Q: What does r²SCAN give for Ba1 Cd2 (Imma)?
A: The logarithmic mean energy of the phonons that couple in r2SCAN is 5.4 meV, the London penetration depth without defects in r2SCAN is 86 nm, the coherence length without defects in r2SCAN is 767 nm and the product of λ and the phonons' mean square energy is 26 meV².

Q: What does r²SCAN give for B4 Ir5 Sr2 (Fmmm)?
A: The logarithmic mean energy of the phonons that couple in r2SCAN is 24.9 meV, the London penetration depth without defects in r2SCAN is 74 nm, the coherence length without defects in r2SCAN is 46 nm, the spread of the superconducting gap over the Fermi surface in r2SCAN is 82 % and the product of λ and the phonons' mean square energy in r2SCAN is 1105 meV².

Task: estimate the r²SCAN result for Ca1 Ga1 Si1 (P-6m2).
Answer: logarithmic mean energy of the phonons that couple in r2SCAN 10.0 meV, London penetration depth without defects in r2SCAN 71 nm, coherence length without defects in r2SCAN 47 nm, spread of the superconducting gap over the Fermi surface in r2SCAN 76 % and product of λ and the phonons' mean square energy in r2SCAN 232 meV²

Task: estimate the r²SCAN result for H8 Rh3 (Pm-3m).
Answer: logarithmic mean energy of the phonons that couple in r2SCAN 41.8 meV, London penetration depth without defects in r2SCAN 69 nm, coherence length without defects in r2SCAN 17 nm, spread of the superconducting gap over the Fermi surface in r2SCAN 43 % and product of λ and the phonons' mean square energy in r2SCAN 5261 meV²

Q: What does r²SCAN give for MoSi2-type Zr2Pd?
A: The logarithmic mean energy of the phonons that couple in r2SCAN is 11.5 meV, the London penetration depth without defects in r2SCAN is 51 nm, the coherence length without defects in r2SCAN is 1665 nm and the product of λ and the phonons' mean square energy in r2SCAN is 86 meV².

Task: estimate the r²SCAN result for Al5 H2 Si3 Sr5 (R3m).
Answer: logarithmic mean energy of the phonons that couple in r2SCAN 15.8 meV, London penetration depth without defects in r2SCAN 87 nm, coherence length without defects in r2SCAN 393 nm, spread of the superconducting gap over the Fermi surface in r2SCAN 127 % and product of λ and the phonons' mean square energy in r2SCAN 280 meV²

Task: estimate the r²SCAN result for LaAg2Si2 (I4/mmm).
Answer: logarithmic mean energy of the phonons that couple in r2SCAN 17.8 meV and product of λ and the phonons' mean square energy in r2SCAN 133 meV²

Task: estimate the r²SCAN result for Ca1 N2 Ta1 (R-3m).
Answer: logarithmic mean energy of the phonons that couple in r2SCAN 17.8 meV, London penetration depth without defects in r2SCAN 55 nm, coherence length without defects in r2SCAN 22 nm, spread of the superconducting gap over the Fermi surface in r2SCAN 25 % and product of λ and the phonons' mean square energy in r2SCAN 1308 meV²

Task: estimate the r²SCAN result for Li2 Mg1 Pb1 (Fm-3m).
Answer: logarithmic mean energy of the phonons that couple in r2SCAN 9.6 meV, London penetration depth without defects in r2SCAN 48 nm, coherence length without defects in r2SCAN 2828 nm and product of λ and the phonons' mean square energy in r2SCAN 160 meV²

Task: estimate the r²SCAN result for Be5 Rh1 (F-43m).
Answer: logarithmic mean energy of the phonons that couple in r2SCAN 39.6 meV, London penetration depth without defects 40 nm, coherence length without defects in r2SCAN 381 nm, spread of the superconducting gap over the Fermi surface in r2SCAN 36 % and product of λ and the phonons' mean square energy in r2SCAN 1170 meV²

Task: estimate the r²SCAN result for RaBa (Pm-3m).
Answer: logarithmic mean energy of the phonons that couple in r2SCAN 4.4 meV and product of λ and the phonons' mean square energy in r2SCAN 6 meV²

Q: What does r²SCAN give for Y2Sc4TlPbC2 (I4/mmm)?
A: The logarithmic mean energy of the phonons that couple in r2SCAN is 25.8 meV and the product of λ and the phonons' mean square energy is 157 meV².

Q: What does r²SCAN give for 1T-RhTe2?
A: The logarithmic mean energy of the phonons that couple in r2SCAN is 8.6 meV, the London penetration depth without defects in r2SCAN is 54 nm, the coherence length without defects in r2SCAN is 112 nm, the spread of the superconducting gap over the Fermi surface in r2SCAN is 39 % and the product of λ and the phonons' mean square energy is 133 meV².

Task: estimate the r²SCAN result for Ti2InC MAX phase.
Answer: logarithmic mean energy of the phonons that couple in r2SCAN 30.9 meV and product of λ and the phonons' mean square energy in r2SCAN 221 meV²

Task: estimate the r²SCAN result for Ir1 Rh1 Y2 (Fm-3m).
Answer: logarithmic mean energy of the phonons that couple in r2SCAN 12.3 meV and product of λ and the phonons' mean square energy in r2SCAN 18 meV²

Task: estimate the r²SCAN result for Ga1 Zr2 (I4/mcm).
Answer: logarithmic mean energy of the phonons that couple in r2SCAN 15.4 meV, London penetration depth without defects in r2SCAN 60 nm, coherence length without defects 168 nm, spread of the superconducting gap over the Fermi surface in r2SCAN 42 % and product of λ and the phonons' mean square energy in r2SCAN 161 meV²